DFT results

1. amorphous Hf60Al16Zr16Ba8 oxide: r²SCAN+rVV10 (remark: a learned potential made the glass; this method failed its lab check; its conductivities tend to be low) 100 K thermal conductivity by the Allen-Feldman (AF) method 0.375 W/m·K, 150 K thermal conductivity by the Allen-Feldman (AF) method 0.520 W/m·K, 200 K thermal conductivity by the Allen-Feldman (AF) method 0.631 W/m·K, 250 K thermal conductivity by the Allen-Feldman (AF) method 0.714 W/m·K, 400 K thermal conductivity by the Allen-Feldman (AF) method 0.849 W/m·K, 500 K thermal conductivity by the Allen-Feldman (AF) method 0.892 W/m·K
2. amorphous 66.7Ta₂O₅-21.7TiO₂-11.7SiO₂ (mol%): r²SCAN+rVV10 (remark: a learned potential made the glass; this method failed its lab check; its conductivities tend to be low) 100 K thermal conductivity by the Allen-Feldman (AF) method 0.351 W/m·K, 150 K thermal conductivity by the Allen-Feldman (AF) method 0.472 W/m·K, 200 K thermal conductivity by the Allen-Feldman (AF) method 0.559 W/m·K, 250 K thermal conductivity by the Allen-Feldman (AF) method 0.624 W/m·K, 400 K thermal conductivity by the Allen-Feldman (AF) method 0.737 W/m·K, 500 K thermal conductivity by the Allen-Feldman (AF) method 0.776 W/m·K
3. amorphous 67Ta₂O₅-33La₂O₃ (mol%): r²SCAN+rVV10 (remark: a learned potential made the glass; this method failed its lab check; its conductivities tend to be low) 100 K thermal conductivity by the Allen-Feldman (AF) method 0.355 W/m·K, 150 K thermal conductivity by the Allen-Feldman (AF) method 0.465 W/m·K, 200 K thermal conductivity by the Allen-Feldman (AF) method 0.544 W/m·K, 250 K thermal conductivity by the Allen-Feldman (AF) method 0.601 W/m·K, 400 K thermal conductivity by the Allen-Feldman (AF) method 0.697 W/m·K, 500 K thermal conductivity by the Allen-Feldman (AF) method 0.728 W/m·K
4. amorphous Sb₂₇Se₇₃: r²SCAN+rVV10 (remark: a learned potential made the glass; this method failed its lab check; its conductivities tend to be low) 600 K thermal conductivity by the Allen-Feldman (AF) method 0.155 W/m·K
5. amorphous 66.7SiO₂-19.3K₂O-14Na₂O (mol%): r²SCAN+rVV10 (remark: a learned potential made the glass; this method failed its lab check; its conductivities tend to be low) 600 K thermal conductivity by the Allen-Feldman (AF) method 0.686 W/m·K
6. amorphous La₀.₂₉Hf₀.₂₆Al₀.₂₄Zr₀.₂₁O₁.₅₈₃N₀.₁₀₁: r²SCAN+rVV10 (remark: a learned potential made the glass; this method failed its lab check; its conductivities tend to be low) 600 K thermal conductivity by the Allen-Feldman (AF) method 0.924 W/m·K
7. amorphous 63Ta₂O₅-37La₂O₃ (mol%): r²SCAN+rVV10 (remark: a learned potential made the glass; this method failed its lab check; its conductivities tend to be low) 600 K thermal conductivity by the Allen-Feldman (AF) method 0.776 W/m·K
8. amorphous 40PbO-60TeO₂ (mol%): r²SCAN+rVV10 (remark: a learned potential made the glass; this method failed its lab check; its conductivities tend to be low) 600 K thermal conductivity by the Allen-Feldman (AF) method 0.436 W/m·K